First-principles data

| compound | space group | system | theory | remark | result |
|---|---|---|---|---|---|
| the reaction MoO2Cl2* → MoO2Cl* + Cl* on Mo(321) precovered with 10.8 O per nm² | - | 1.11 nm² cell | optB88-vdW//rev-vdW-DF2 | the same calculation in rev-vdW-DF2 missed its lab check on clean surfaces' barriers; the layer rearranges into a higher form than its reference, and a lower one may exist; further bonds break past the saddle | energy of the transition state relative to the gas-phase reactant -2.44 eV |
| amorphous SiO2 with 4.1 OH per nm² | - | reaction CH3O3S* + H* → MeSO3H at a full inhibitor layer of methanesulfonic acid (bound by MeSO3H + OH* → CH3SO3* + H2O; 3.4 per nm²), 1.45 nm² cell | r²SCAN+rVV10 | this method missed its lab check on layers' densities and losses; one patch of a glass that a learned potential made; the slab has a lower form | reaction energy (to the separated products) 2.17 eV |
| second transition state in the aqueous oxidation of the Si-H bond of SiH(GeH3)F-H (a cluster model of SiGe) by peracetic acid | - | 3 further explicit waters, etchant at 1 mol/L, multistep oxidation; at this point: H-O forms, Si-H breaks, O-O breaks and H transfer | ωB97M-V/SMD//B3LYP-D4 | - | Si-H Wiberg bond order (bond to the leaving group) 0.62; intrinsic atomic orbital charge on the central Si 1.05 e; intrinsic atomic orbital charge on the leaving H -0.19 e |
| formation of [Zn(CHN4)(H2O)5]⁺ from [Zn(H2O)6]²⁺ and CHN4⁻ with release of H2O in aqueous solution | - | ligand, in any protonation state: tetrazolate | LC-ωPBE-D3(BJ)/SMD//B3LYP-D4 with no outer waters | the same calculation in ωB97M-V/SMD missed its lab check; the method's mean absolute error on like measurements is 8.8 log units | log10 of the binding constant at 25 °C 5.9 |
| 211 MAX phase Ta2AlC | - | - | TASK | not checked against measurements | ballistic conductance per area (across the (0001) plane) 0.232 ×10¹⁵ S/m²; ballistic conductance per area (across the (10-10) plane) 0.628 ×10¹⁵ S/m²; ballistic conductance per area (across the (11-20) plane) 0.648 ×10¹⁵ S/m²; ballistic conductance per area (across the (10-11) plane) 0.621 ×10¹⁵ S/m²; ballistic conductance per area (mean over all planes) 0.534 ×10¹⁵ S/m² |
| 4H-SiC | P63mc | B on Si's site next to B on Si's site, in its lowest form at each charge | HSE | not checked against measurements | transition level above the valence band top at a hydrostatic volume change of -1.5% (0/-1) 0.981 eV; transition level above the valence band top at a hydrostatic volume change of +1.5% (0/-1) 1.004 eV; transition level above the valence band top at -2% biaxial strain in the (001) plane (0/-1) 0.908 eV; transition level above the valence band top at +2% biaxial strain in the (001) plane (0/-1) 0.892 eV; transition level above the valence band top at -1% strain under uniaxial stress along [100] in the most favourable orientation (0/-1) 0.928 eV; transition level above the valence band top at +1% strain under uniaxial stress along [100] in the most favourable orientation (0/-1) 0.993 eV |
| a Si dangling bond (backed by two N and one O) with As in place of the Si near the interface of SiO2 on Si3N4 | - | 0.7 Å into the amorphous Si3N4 from interface 2 | r²SCAN | one site in one model; shallow levels aren't counted | stable charge with the Fermi level at the VBM of amorphous Si3N4 0.00 e; stable charge with the Fermi level at the CBM of amorphous Si3N4 -2 e |
| the reaction CH3C(C)C* → CH2C(C)C* + H* on Ru(10-15) | - | - | RPBE//rev-vdW-DF2 | not checked against measurements | reaction energy (each species adsorbed separately) 0.03 eV |
| amorphous InGaZnO4 | - | Zn atom (with a share of the trapped electrons; neighbours O at 1.96, 1.97 and 1.97 Å; nearest metal In at 2.73 Å; 2.45 Å from the defect) at interstitial H (charge -1; as a hydroxyl; nearest metals Zn at 2.4 Å, Zn at 2.6 Å, In at 2.8 Å, In at 2.8 Å and In at 2.9 Å) | r²SCAN | such values missed their lab check; a learned potential made the glass; it may ionize in a larger cell; metals trap two of the electrons, and in HSE06 such forms are almost never as stable as charge +1 | quadrupole coupling C_Q of ⁶⁷Zn -13.3 MHz; field-gradient asymmetry η 0.64 |
| H–Si(100)(2×1) with one Si–H bond per dimer atom | - | band of the antisymmetric C-H stretch of CH3 bonded to C (2 modes per cell) at the reacting site after the step Si-H* + Si(nPr)(OMe)3 → Si-Si(nPr)(OMe)2* + MeOH, 1.2 nm² surface cell | rev-vdW-DF2 | the product may have lower forms | mean length of the stretching bonds 1.103 Å |
| gaseous Mg(SH)2 | - | name: bis(sulfanyl)magnesium | ωB97X-D3(BJ) | - | Mg-S distance (center to ligand) 2.275 Å; S-Mg-S angle 180 degrees |
| a 5-atom Ta cluster on bare GaN(10-10) | - | unreacted with the surface | r²SCAN+rVV10 | this method missed its lab check; a larger cell may hold a lower, longer shape; rests on an intact structure that is metastable against reacting with the surface | energy of the heaped or upright form less the flat-lying form 0.72 eV |
| the reaction CH2C(O)CHC(O)O* → CH2C(O)CHCO* + O* on Cu(111) | - | - | r²SCAN+rVV10//rev-vdW-DF2 | not checked against measurements | reaction energy (each species adsorbed separately) 1.20 eV |
| gas-phase dissociation ZrMe(OMe)⁻ → ZrMe⁻ + OCH3 | - | - | ωB97M-V//ωB97X-D3(BJ) | not checked against measurements | dissociation energy at 0 K 4.95 eV |
| [Cu(C6H5N3)(H2O)5]2+ (solvent: water) | - | octahedral, doublet, ligand bound by 1 ring N, protonated at ring N; ligand, in any protonation state: benzotriazole | B3LYP-D4/C-PCM with 12 explicit outer waters | - | mean bond length from Cu to the ligand's ring N 2.011 Å; mean bond length from Cu to water 2.186 Å; number of hydrogen bonds donated to the outer waters 11; number of hydrogen bonds accepted from the outer waters 4 |
| SiF2I2 adsorbed on Ni-terminated δ-Ni2Si(100) (axes b < a < c) | - | - | r²SCAN+rVV10//rev-vdW-DF2 | the same calculation in rev-vdW-DF2 missed its lab check | adsorption energy (negative if bound) -1.64 eV; formation energy (against HF(g), SiH4(g), HI(g) and H2(g)) -5.63 eV |
| monoclinic HfO2 | P21/c, monoclinic | titanium substituting for hafnium (TiHf), neutral defects, 1 × 10²⁰ cm⁻³, directionally averaged | HSE06 (partly with r²SCAN force constants) + T-matrix and Boltzmann transport | the same calculation in r2SCAN missed its lab check; the host's anharmonic force constants fit less well than usual | lattice thermal conductivity at 300 K (free paths limited by boundaries to 20 nm) 5.06 W/(m K); lattice thermal conductivity at 300 K (free paths limited by boundaries to 100 nm) 7.79 W/(m K); lattice thermal conductivity at 300 K (free paths limited by boundaries to 1000 nm) 10.8 W/(m K) |
| PtAl | P213, cubic | freestanding 1.18-nm-diameter nanowire oriented along the [111] direction, 64 atoms per unit cell, composition Al32Pt32 | r²SCAN | - | mean change in bond length on relaxing from the ideal cut -1.2 %; largest distance between nuclei across the wire 10.9 Å |
| gas-phase dissociative electron attachment e⁻ + Al(CH2SiMe3)Cl2 → Al(CH2SiMe3)Cl + Cl⁻ | - | - | B2GP-PLYP-D3(BJ)//ωB97X-D3(BJ) | not checked against measurements | thermochemical threshold energy at 0 K 1.53 eV |
| amorphous indium gallium zinc oxide with an atomic ratio of In:Ga:Zn = 1:3:2 | - | O atom (neighbours Ga at 1.91 Å (which has 5 O), Zn at 1.94 Å (4 O), Zn at 2.07 Å (4 O), Zn at 2.22 Å (4 O); 3.93 Å from the defect) at an O vacancy (charge 0; the missing O was bonded to 3 In and 1 Ga; nearest metals Ga at 1.7 Å, In at 2.2 Å, In at 2.5 Å, In at 2.6 Å and Zn at 3.1 Å), broadening of 1 eV, energy axis shifted so the ZnO peak matches experiment | LAK with a full core hole on r²SCAN geometries | such values missed their lab check; a learned potential made the glass | onset of the O K-edge absorption (where the cross-section reaches 0.25 Mb) 532.28 eV; centroid of the O K-edge absorption (over 528 to 548 eV) 538.50 eV; peak energy of the O K-edge absorption (1st of 2 peaks) 534.6 eV; peak energy of the O K-edge absorption (2nd of 2 peaks) 544.1 eV |
| gaseous Mo(O)H | - | name: hydridooxomolybdenum | PBE0-D3(BJ)//ωB97X-D3(BJ) | not checked against measurements | vertical ionization energy 8.14 eV; adiabatic ionization energy 7.96 eV; vertical electron affinity 0.94 eV |
| amorphous indium gallium zinc oxide with an atomic ratio of In:Ga:Zn = 1:1:4 | - | O atom (bonded to 2 In and 1 Zn; 3.00 Å from the defect) at an O vacancy (charge +2; the missing O was bonded to 1 In and 3 Zn; nearest metals In at 2.0 Å, Zn at 2.4 Å, Zn at 2.4 Å, Zn at 2.5 Å and Zn at 3.1 Å) | r²SCAN | such values missed their lab check; a learned potential made the glass | quadrupole coupling C_Q of ¹⁷O 6.15 MHz; field-gradient asymmetry η 0.59 |
| (0001) surface of β-Si3N4 with NH2 and NH coverages of 6.0 and 6.0 nm⁻² | - | surface N atom (bonded to H and Si, and to Hf of the adsorbate; accepting an H bond from N; 0.1 Å above the adsorbate-free surface's top heavy atom) beside the adsorbed product of the step N-H* + HfCp(NMe2)3 → N-Hf(NMe2)3* + CpH, adsorption density 0.67 nm⁻² | r²SCAN on r²SCAN+rVV10 geometries | the product may have lower forms | Bader charge of N (ground state) -1.80 e; Bader charge of N (with the core hole, counting its charge) -1.48 e |
| gaseous ZnCl2 in the saturated vapor over solid ZnCl2 | - | framework structure, space group Pna21, 4 formula units per primitive cell | rev-vdW-DF2 | this method missed its lab check on differences between like compounds; melting and decomposition are ignored; this functional's sublimation energies depend on the pseudopotentials | mole fraction (at the temperature where the vapor pressure is 1 Torr) 1 |
| surface-fluorinated α-Al2O3(0001), 15.3 F nm⁻² | - | reaction Al(C2H5)2* + F* + Zn(C2H5)2(g) → Al(C2H5)3* + ZnF(C2H5)(g) at a top Al atom (originally bonded to 3 O and 3 F), 1.37 nm² supercell | ωB97M-V//r²SCAN+rVV10 | not checked against measurements | reaction energy of the ligand's uptake 1.88 eV |
| gaseous Zn(Me-amd)2 | - | name: bis(N,N'-dimethylacetamidinato)zinc | ωB97X-D3(BJ) | - | zero-point energy 7.164 eV |
| amorphous indium gallium zinc oxide with an atomic ratio of In:Ga:Zn = 3:2:1 | - | In atom (with a share of the trapped electrons; neighbours O at 2.22, 2.24, 2.26, 2.27, 2.30 and 2.58 Å; nearest metal In at 2.89 Å; 4.71 Å from the defect) at interstitial H (charge -1; as a hydroxyl; nearest metals Zn at 2.3 Å, In at 2.5 Å, Ga at 2.6 Å, In at 2.8 Å and In at 3.4 Å) | r²SCAN | such values missed their lab check, which had only other elements; a learned potential made the glass; it may ionize in a larger cell; metals trap two of the electrons, and in HSE06 such forms are almost never as stable as charge +1 | quadrupole coupling C_Q of ¹¹⁵In 177 MHz; field-gradient asymmetry η 0.83 |
| the aqueous oxidation of the In-P bond of InCl2(H2O)-PH2 (a cluster model of InP) by Br2 | - | 3 further explicit waters, etchant at 1 mol/L, multistep oxidation | ωB97M-V/C-PCM//B3LYP-D4 | this method missed its lab check; includes the metal's uptake of water; the metal may hold too few waters | Gibbs energy of the reactant complex relative to the separated reactants (25 °C) 10.2 kJ/mol; Gibbs energy of the intermediate relative to the separated reactants (with the bond whole and no new group other than water on the metal after the oxidant has split, 25 °C) -173.6 kJ/mol; Gibbs energy of the product complex relative to the separated reactants (25 °C) -242.1 kJ/mol |
| wurtzite CoO(0001) with 5.7 bridging OH per nm² (a model of cobalt's native oxide) | - | reaction [C5H7O2]* + HfCl4 → Cl* + [C5H7O2]HfCl3* at a full inhibitor layer of acetylacetone (enol) (bound by Hacac + OH* → C5H7O2* + H2O; 2.8 per nm²), 1.40 nm² cell | r²SCAN+rVV10 | not checked against measurements; from a constrained structure, not a true saddle | transition-state energy (relative to the separated reactants) -1.72 eV; activation barrier (from the adsorbed state) 0.52 eV |
| YAG (Y3Al5O12) | Ia-3d | Sb on Y's site | HSE | a further charge may be stable | highest stable charge 2 e; lowest stable charge 0.00 e |
| rutile-phase TiO2 containing 2 Al in place of Ti and 1 vacant O site per 16 formula units | - | lowest arrangement found, (100) film at 0% biaxial strain, space group Fmm2, the ideal rutile cell's axes, single domain at 0 K and fixed strain | r²SCAN+rVV10 with PBEsol's Born charges and ε∞ | this method missed its lab check; functionals give different space groups; the cell is polar, so this may be a frozen ferroelectric's response; undoped rutile TiO2 comes out much too soft | permittivity between fields of ±1 MV/cm (normal to the film) 87.1; polarization induced by 1 MV/cm (normal to the film, in the stiffer sense) 7.02 μC/cm²; energy density stored at 1 MV/cm (normal to the film, in the stiffer sense) 3.30 J/cm³ |
| amorphous Al2O3 film on amorphous In3GaZn2O8 | - | interstitial H (charge +1; 4.1 Å into the amorphous Al2O3 from the interface; nearest its centre are H at 0.0 Å, O at 1.0 Å and O at 1.5 Å) in a stack | PBEsol on HSE06 geometries | atoms' shifts narrowly missed their lab check; one small model of the interface; includes a wider rearrangement of the stack | initial-state O 1s binding-energy shift caused by the defect (one atom 2.4 Å from the defect's centre) 0.23 eV; initial-state O 1s binding-energy shift caused by the defect (one atom 2.5 Å from the defect's centre) 0.42 eV; initial-state Al 2p binding-energy shift caused by the defect (one atom 2.5 Å from the defect's centre) 0.29 eV; initial-state Al 2p binding-energy shift caused by the defect (one atom 2.6 Å from the defect's centre) 0.50 eV; initial-state O 1s binding-energy shift caused by the defect (one atom 2.9 Å from the defect's centre) 0.32 eV; initial-state O 1s binding-energy shift caused by the defect (one atom 3.3 Å from the defect's centre) 0.42 eV |